Calculated properties

Ta5NbN6 (Cm), at 20 gigapascals / DFT-PBE / V/N: 11 Å^3/atom
BaSnF4 (R-3m) / HSE06@PBE / calculated E_g^dir: 5.084 eV
Sr2ZrTiO6 (I4/m), +0.5% uniaxial strain along [001] / DFT-r2SCAN / a: 5.634 Å / lattice parameter c: 8.145 Å / crystallographic density D_x: 5.270 g/cm3 / average nearest-neighbour interatomic distance: 2.108 Å / min. Ti–1NN distance: 1.961 Å / distance from titanium to the furthest atom in its first coordination sphere: 1.980 Å
Hf2TiSnS8, atomically thin sheet, both in-plane lattice constants changed by +1.6% / DFT-PBEsol / calculated band gap E_g: 0.6 eV
Pb2ScNbO6 (P4/mmm) / vdW-DF-cx (remark: doubtful: it includes the strain energy of another functional's geometry) / heat of formation: -2.5 eV per atom
Ge7Si5 (C2) / PET-MAD-S 1.6 (machine-learned potential) / lowest Γ-point phonon frequency excluding acoustic modes (imaginary reported as negative): 89.40 1/cm
Cd2HfSnO6 (P4/m) / r2SCANh / calculated band gap E_g: 2.4 eV
InGaO3 (R-3) / DFT (LDA) / calculated band gap E_g: 1.9 eV [experiment: InGaO3 (β-Ga2O3 type, C2/m): band gap = 3.3 eV (approximate)]
AgPd (P3m1), +2.4% (11-20) biaxial strain / AM05 / V/N: 16 Å^3/atom
cubic SrRuO3 (Pm-3m) / DFT-PBE / crystallographic density D_x: 6.297 g/cm3 / average nearest-neighbour interatomic distance: 2.148 Å / a: 3.967 Å / average nearest-neighbor distance at the 6-coordinate Ru site: 1.983 Å [experiment: SrRuO3 (orthorhombic, Pnma): density = 6.484 g/cm³]
Ba2LaTaO6 (Amm2) / DFT-PBE / electron band mass: 0.94 m₀
MnVAs2Br2 (Pm), at 0.5 GPa / DFT-PBEsol / a: 5.736 Å / b-axis length: 3.430 Å / lattice parameter c: 6.065 Å / crystallographic density D_x: 5.782 g/cm3 / average nearest-neighbour interatomic distance: 2.432 Å / min. As–1NN distance: 2.365 Å
Zn4Ga7Al (Amm2) / PET-OMat-S (machine-learned potential) (remark: without LO-TO splitting) / highest phonon wavenumber at q = 0 (without LO–TO splitting): 219 1/cm
IrCo3GeSi3 (R3), under uniaxial strain of +3% in the [11-20] direction / DFT-PBEsol / lattice parameter c: 7.855 Å / crystallographic density D_x: 9.282 g/cm3 / average nearest-neighbour interatomic distance: 2.338 Å / min. Co–1NN distance: 2.318 Å / distance from cobalt to the furthest atom in its first coordination sphere: 2.864 Å / mean strain normal to the load axis: -0.876 %
ordered Hf0.25Ti0.25Zr0.5O2 (P-1), +1.5% (001) biaxial strain / DFT-r2SCAN / energy difference ΔE with respect to the unstrained lattice: 5.621 meV/atom / average in-plane stress (tensile positive): 5.117 GPa
SnHgSeTe (R3m) / DFT-r2SCAN (remark: doubtful: it includes the strain energy of another functional's geometry) / heat of formation: -0.2 eV per atom